Task: estimate the r2SCAN meta-GGA result for a (11-20) slab of Al3GaN3P (P3m1) (film 5.0 angstroms in thickness) (remark: doubtful: it includes the strain energy of another functional's geometry).
Answer: surface energy per unit area 1.30 J m⁻²